Simulation summary

At the PBE+D3(BJ) level, a free-standing 2D crystal of TaSeTe (R3m, rhombohedral) (3 layers thick) shows a cleaving energy of 0.65 J m⁻².
At the PBE+D3(BJ) level, a free-standing 2D crystal of WSSe (C2/m, monoclinic) (1-layer) shows a cleaving energy of 0.56 J m⁻².
According to MACE-MPA-0+D3(BJ) (machine-learned potential), a sheet of ZrSn2S3Se3 (Cm) (2 layers) has a cleaving energy of 0.40 J m⁻².
According to PBE+D3(BJ), a free-standing 2D crystal of ZnTiO2Cl2 (Pmm2, orthorhombic) (1-layer) has a cleaving energy of 0.24 J m⁻².
According to PBE+D3(BJ), a free-standing 2D crystal of ZrSeTe (P3m1, trigonal) (1-layer) has a cleaving energy of 0.49 J m⁻².
At the PBE+D3(BJ) level, a free-standing 2D crystal of In2GaTe4 (P3m1, trigonal) (1-layer) shows a cleaving energy of 0.36 J m⁻².
At the SevenNet-l3i5+D3(BJ) (machine-learned potential) level, a free-standing 2D crystal of Sb4Se3Te3 (Cm, monoclinic) (3 layers thick) shows a cleaving energy of 0.43 J m⁻².
At the rVV10 level, a free-standing 2D crystal of AuH4CoO4 (P-1, triclinic) (2 layers thick) (remark: doubtful: the cells may differ in a second way, such as a distortion that only some of them made, so their differences needn't come from the stated change) shows a cleaving energy of -0.20 J m⁻².
At the DFT-LDA level, a sheet of CrOBr (Pmmn) (1 layer) shows a cleaving energy of 0.16 J m⁻².
At the PBE+D3(BJ) level, a free-standing 2D crystal of WMo3S8 (Pm, monoclinic) (2 layers thick) shows a cleaving energy of 0.56 J m⁻².
According to PBE+D3(BJ), a sheet of BiSb3Te6 (Pm) (2 layers) has a cleaving energy of 0.45 J m⁻².
According to PBE+D3(BJ), a sheet of Sb2SeTe2 (R3m) (1 layer) has a cleaving energy of 0.49 J m⁻².